{"compound": "NbCoPb", "space_group": "F-43m, No. 216", "method": "HSE06", "E_f [eV/atom]": 0.1}
{"compound": "SrMn2Cl6", "space_group": "P-31m, No. 162", "method": "HSE06", "θD from the mean sound velocity [K]": 244.6}
{"compound": "Mg2Ga3AlO8", "space_group": "R3m, No. 160", "method": "PET-OMAD-S (machine-learned potential)", "remark": "without LO-TO splitting", "top zone-centre optical mode [cm^-1]": 708}
{"compound": "VNb2C2", "space_group": "Immm, No. 71", "method": "PBEsol", "E_f [eV/atom]": -0.6}
{"compound": "CaClI", "space_group": "C2/m, No. 12", "system": "under uniaxial strain of -3% in the [001] direction", "method": "rVV10", "volume [Å³/atom]": 33}
{"compound": "MnHfCl6", "space_group": "R-3, No. 148", "method": "r2SCAN", "E_f [eV/atom]": -1.9}
{"compound": "cubic perovskite LaFeO3", "method": "r2SCAN+rVV10", "magnetic moment per atom [μ_B/atom]": 0.8, "measured": "LaFeO3 (orthorhombic perovskite, Pnma): saturation moment per atom = 0.0088 μB (single crystal, in a saturating field, weak ferromagnetic moment of canted antiferromagnet, bulk)"}
{"compound": "AgAl3", "space_group": "Pmmn, No. 59", "method": "PBEsol", "volume [Å³/atom]": 16}